DFT results

When the (112̄0) facet of Zr₃NbAl₂C₂ (zirconium niobium aluminum carbide) (P3m1, no. 156) (t_film = 8.1 Å) is calculated with r²SCAN+D3(BJ), the theoretical band gap Eg is 0.00 eV.
When the (110) facet of FePt₅ intermetallic (P4/mmm, no. 123) (t_film = 7.7 Å) is calculated with SCAN+rVV10, the theoretical band gap Eg is 0.00 eV.
We ran HSE06 on the (10-11) surface of Co3Al4 (R-3m) (3.4 Å film) and found that its theoretical band gap Eg is 0.00 eV.
We ran vdW-DF3-opt2 on AgCu₉ intermetallic (C2/m, no. 12) and found that its theoretical band gap Eg is 0.00 eV.
We ran HSE06+D3(BJ) on CaMnReO₈ (calcium manganese rhenium oxide) (Cm, no. 8) and found that its theoretical band gap Eg is 3.44 eV.
We ran r2SCAN on NiAlP (nickel aluminum phosphide) (F4̄3m, no. 216) and found that its theoretical band gap Eg is 0.00 eV.
We ran HSE12s on Ge₃NiPd₂Si (Cm, no. 8) and found that its theoretical band gap Eg is 0.00 eV.
When the (010) surface of MgHgZnS3 (Imm2) (8.0 Å film) is calculated with HSE12s, the theoretical band gap Eg is 2.58 eV.